DFT results

Within r²SCAN, the recoil ejection of HfCl4 from the surface of amorphous HfO₂ with 6.7 OH per 100 Å², then with 6.7 OH per 100 Å² replaced by Cl (HfCl₄ with its shared ligands kicked outward normal to the surface, its Hf bonded to 2 surface O atoms and its Cl atoms making 4 bonds to surface Hf, Hf 2.37 Å under the uppermost atom, 1.19 nm², 0 K) (remark: a learned potential made the glass) is found to have a mean d_Hf-O to the surface prior to the kick of 1.97 angstrom, a mean d_Cl-Hf to the surface prior to the kick of 2.63 angstrom, a mean r(Hf-Cl) in the group before the kick of 2.54 angstrom, a net charge of the group from Bader analysis before the impulse of -0.12 e, a Bader charge on the kicked Hf atom before the kick of 2.48 e and a pre-recoil average Bader net charge of the hafnium atoms bonded to it of 2.54 e.